formula	case	method	remark	result
solid Mo(C9H14Si)2 (C9H14Si has SMILES C[Si](C)(C)c1ccccc1)	molecular crystal, space group P212121, 4 formula units per primitive cell, hypothetical packing copied from the Cr analogue	PBE0-D4//rev-vdW-DF2	the same calculation in rev-vdW-DF2 missed its lab check on differences between like compounds	static sublimation energy without vibrational contributions 112.9 kJ mol⁻¹; estimated sublimation enthalpy ΔH_sub at 298 K (static ΔE_sub − 2RT) 108.0 kJ mol⁻¹; D4 dispersion contribution to the static sublimation energy 131.0 kJ mol⁻¹
an isolated pair of neutral B and Fe atoms	lowest electronic state found, head-on collision, by centre-of-mass energy	scalar-relativistic MP2	not checked against measurements	r_min at 30 eV 0.872 Å; r_min at 100 eV 0.675 Å; r_min at 300 eV 0.4954 Å; r_min at 1000 eV 0.3126 Å; r_min at 3000 eV 0.1918 Å
amorphous HfO2	one H2 molecule, at one cell's lowest site, centred 2.1 Å from the nearest atom of the undisturbed glass, closest contact H to O 1.97 Å	rev-vdW-DF2 on r2SCAN+rVV10 geometries	not checked against measurements; a learned potential made the glass; for the intact gas, which may also react with the glass	E_sol (vs. free gas, < 0 if bound) 0.44 eV
SiH3Br(ads) → SiH3(ads) + Br(ads) on Si-terminated Mo3Si(110)	-	optB88-vdW//rev-vdW-DF2	the same calculation in rev-vdW-DF2 missed its lab check; it probably has a faster way to split	forward activation barrier from the adsorbed reactant 0.14 eV; apparent activation barrier, referenced to the gas-phase reactant -1.35 eV
wurtzite AlN with Sc on 4.17% of the cation sites	stress-free, one quasi-random Al46Sc2N48 cell, uniform polarization reversal through the layered hexagonal structure	r2SCAN	not checked against measurements	ΔE_sw (switching barrier) 213.7 meV per formula unit; ΔE between final and initial polarization states, E_final − E_initial, with dopants kept on their original sites 0.0 meV per formula unit
octafluorocyclobutane adsorbed on a free monolayer of MoS2, with one top S in 16 missing	coverage 0.72 per nm², intact	r2SCAN+rVV10	not checked against measurements	E_ad (negative values indicate attraction to the surface) -0.39 eV
anatase titanium dioxide	Ge_Ti, charge +1, spin 1/2, about Cs symmetry, nucleus: O with 1 Ge at 1.88 Å and 2 Ti at 1.93 to 2.04 Å, 2.64 Å from the atom with the most spin, mean of 2 alike	PBEsol on HSE06 geometries	-	¹⁷O Fermi contact term -5.48 MHz; ¹⁷O anisotropic HFCC A_aniso (A∥ = A_iso + 2A_aniso) -12.2 MHz; ¹⁷O quadrupole coupling constant -3.17 MHz; integrated spin magnetization in the atom's Voronoi volume 0.077 electrons
the gas-phase dissociative electron attachment e⁻ + thd → (CH3)3CC(O)CHCO + tBu⁻	parent molecule: the neutral radical of the 2,2,6,6-tetramethyl-3,5-heptanedionato ligand	r2SCAN-D4//ωB97X-D3(BJ)	not checked against measurements	reaction threshold energy from thermochemistry at 0 K 0.93 eV